Computed values

r²SCAN gives Ta2OsAl3 in P63/mmc an atomic volume of 15.3 Å³/atom. r²SCAN+rVV10 gives MoCdSrBaO6 in P21, monoclinic an atomic volume of 13.9 Å³/atom. r²SCAN predicts that the (2 2 1) surface plane of Zr-Ga-Al compound ZrGaAl2 in P4/mmm, tetragonal has a work function of 4.15 eV. r²SCAN gives Nd8V7SiO32 in Pmm2 an atomic volume of 14.4 Å³/atom. r²SCAN gives the Ca-Rh-Al compound CaRhAl in Pnma, orthorhombic an average formation energy E_f for a vacancy set of 1.50 eV. HSE gives the thallium magnesium fluoride TlMgF3 in R-3m, rhombohedral a calculated direct band gap of 5.87 eV. r²SCAN predicts that the (0 1 0) surface plane of NiGeSe in Pca21, orthorhombic (spin polarisation off) has a surface energy per unit area of 0.60 J m-2. DD-RSH-CAM with spin-orbit coupling predicts that ScSbSe3 in R3m, rhombohedral has a calculated DD-RSH-CAM minimum direct gap minus fundamental gap of 0.00 eV. GGA-PBEsol gives Li18BeZn5P3 in P31m an atomic volume of 13.4 Å³/atom. r²SCAN predicts that the lithium titanium boride Li5Ti10B24 in P6/mmm, hexagonal has a bulk modulus B_0 of 83 GPa. r²SCAN+U predicts that La7Ni8ScO32 in P1, triclinic has a calculated density of 5.49 g/cm^3 and a decomposition energy (negative if stable) of 196 meV per atom. r²SCAN predicts that the Nb-Zn-Al compound Nb10ZnAl4 in I4/m, tetragonal has a calculated density of 7.05 g/cm^3, a decomposition energy (negative if stable) of 159 meV per atom, a cohesive energy (E_coh) of 5.51 eV per atom and a DOS(E_F) of 0.62 per eV per atom.